Calculated properties

When NbVC in P3m1 is calculated with SevenNet-l3i5 (machine-learned potential), the bulk modulus is 212 GPa.
We ran PBEsol on tetragonal platinum(II) sulfide and found that its bulk modulus is 149 GPa.
We ran PBE on GaAl₄As₃Sb₂ in R3m, rhombohedral and found that its bulk modulus is 58 GPa.
We ran SevenNet-0 (machine-learned potential) on ScCu₃In₂O₆ in C2/m, monoclinic and found that its bulk modulus is 129 GPa.
When PtNi₅ in C2/m, monoclinic is calculated with SevenNet-l3i5 (machine-learned potential), the bulk modulus is 210 GPa.
When LaThZn in Ima2, orthorhombic is calculated with PBEsol, the bulk modulus is 59 GPa.
When InAlPSb in P3m1 is calculated with PBEsol, the bulk modulus is 53 GPa.
When SnGe₂SiO₈ in Cmm2, orthorhombic is calculated with SevenNet-l3i5 (machine-learned potential), the bulk modulus is 213 GPa.
We ran PET-OMAD-S (machine-learned potential) on Au₃NbSe₄ in P4̄3m, cubic and found that its bulk modulus is 36 GPa.
We ran SevenNet-0 (machine-learned potential) on FePdSnPb3 in C2 and found that its bulk modulus is 58 GPa.
We ran PET-MAD-S 1.6+D3(BJ) (machine-learned potential) on Sb₄Se₃TeS₂ in Cm, monoclinic and found that its bulk modulus is 28 GPa.
We ran PET-OMAD-S (machine-learned potential) on AuCu₂Sn₃ in C2/m, monoclinic and found that its bulk modulus is 86 GPa.